Computed values

Within MACE-MPA-0 (machine-learned potential), In4AsP2Sb (I-42m) is found to have an elastic constant C44 of 30.14 GPa, an ω_max(Γ) of the simulation cell of 289.8 cm⁻¹, an E_mix (ref. In4P3Sb and In4As3Sb, both I-42m) of 4.411 meV/atom, a Poisson's ratio (Voigt–Reuss–Hill average) of 0.326, an empirically estimated Vickers hardness of 3.245 GPa and a polycrystalline longitudinal sound velocity of 4.058 km s⁻¹.
tetragonal YScN2 (No. 123) was studied in DFT-PBE, where its elastic constant C44 equals 137.9 GPa, its Poisson's ratio (Voigt–Reuss–Hill average) equals 0.197, its polycrystalline longitudinal sound velocity equals 8.301 km s⁻¹, its transverse wave speed cT in a polycrystalline solid equals 5.101 km s⁻¹ and its elastic Debye temperature θD equals 708.5 K.
rhombohedral Bi2SSeTe (No. 160) was studied in SevenNet-l3i5+D3(BJ) (machine-learned potential), where its elastic constant C44 equals 23.50 GPa.
tetragonal In4AlAs5 (No. 119) was studied in PET-OMat-S+D3(BJ) (machine-learned potential), where its elastic constant C44 equals 36.85 GPa, its Poisson's ratio (Voigt–Reuss–Hill average) equals 0.292, its empirically estimated Vickers hardness equals 4.131 GPa, its polycrystalline longitudinal sound velocity equals 4.219 km s⁻¹, its transverse wave speed cT in a polycrystalline solid equals 2.285 km s⁻¹ and its elastic Debye temperature θD equals 252.2 K.
LiNbO3-type lithium tantalate was studied in MACE-MPA-0+D3(BJ) (machine-learned potential), where its elastic constant C44 equals 96.31 GPa, its Poisson's ratio (Voigt–Reuss–Hill average) equals 0.216, its polycrystalline longitudinal sound velocity equals 5.781 km s⁻¹, its transverse wave speed cT in a polycrystalline solid equals 3.478 km s⁻¹ and its elastic Debye temperature θD equals 521.8 K. In the lab, it shows a C44 of 96 GPa, a Poisson's ratio of 0.207 (trigonal, 298 K, Hill average of measured adiabatic single-crystal elastic constants), a longitudinal speed of sound of 6.19 km/s (acoustic velocity for backward Brillouin scattering), a transverse speed of sound of 3.6 km/s and a Debye temperature of 452 K (single crystal, diffraction).
Within PET-OMAD-S+D3(BJ) (machine-learned potential), rhombohedral Al5P4As (No. 160) is found to have an elastic constant C44 of 35.64 GPa, a Poisson's ratio (Voigt–Reuss–Hill average) of 0.291, an empirically estimated Vickers hardness of 6.179 GPa, a polycrystalline longitudinal sound velocity of 7.145 km s⁻¹, a transverse wave speed cT in a polycrystalline solid of 3.881 km s⁻¹ and an elastic Debye temperature θD of 471.8 K.
Within SevenNet-l3i5 (machine-learned potential), chalcopyrite Ga2PAs (I-42d) is found to have an elastic constant C44 of 44.53 GPa, a Poisson's ratio (Voigt–Reuss–Hill average) of 0.279, an empirically estimated Vickers hardness of 5.232 GPa, a polycrystalline longitudinal sound velocity of 4.958 km s⁻¹, a transverse wave speed cT in a polycrystalline solid of 2.744 km s⁻¹ and an elastic Debye temperature θD of 324.2 K.
Within SevenNet-l3i5 (machine-learned potential), rhombohedral InGaSc2O6 (No. 146) is found to have an elastic constant C44 of 67.51 GPa, an ω_max(Γ) of the simulation cell of 611.8 cm⁻¹, a Poisson's ratio (Voigt–Reuss–Hill average) of 0.325, a polycrystalline longitudinal sound velocity of 7.103 km s⁻¹, a transverse wave speed cT in a polycrystalline solid of 3.616 km s⁻¹ and an elastic Debye temperature θD of 529.8 K.